Calculated properties

1. SiH3 adsorbed on the CH3-precovered Si-terminated NbSi2(10-12) surface (7.8 CH3/nm²), surface cell area 1.53 nm²: rev-vdW-DF2 (remark: the surface itself rearranges; the layer rearranges into a higher form than its reference, and a lower one may exist; may include a further rebuilding of the surface) d(Si_ads–Nb_surf), shortest 2.61 Å, minimum Si-Si bond length between adsorbate and surface 2.67 Å, d(H_ads–Nb_surf), shortest 1.94 Å, max. Si-H bond length (adsorbate) 1.65 Å
2. SiH3(NMe2) adsorbed on bare Nb(110), coverage 0.81 per nm², intact: vdW-DF2 (remark: at best metastable, as a reacted form is lower in r2SCAN+rVV10) length of the shortest adsorbate-to-surface Si-Nb bond 2.71 Å